Calculated properties

Task: estimate the PET-OMAD-S (machine-learned potential) result for C1 Hf1 N3 Zr3 (space group Pm-3m).
Answer: K_0 236 GPa